HSE06 on r2SCAN geometries gives the 24 Ga atoms in amorphous In-Ga oxide (In:Ga = 2:1) (defect-free, quenched sample 6) (remark: such values missed their lab check; a learned potential made the glass) an overall mean magnitude of the ⁷¹Ga NMR quadrupolar coupling C_Q of 17.3 MHz, a magnitude of the ⁷¹Ga quadrupole coupling constant C_Q averaged over the 11 atoms with 4 O nearest neighbors of 19.1 MHz and a magnitude of the ⁷¹Ga quadrupole coupling constant C_Q averaged over the 12 atoms with 5 O nearest neighbors of 15.8 MHz.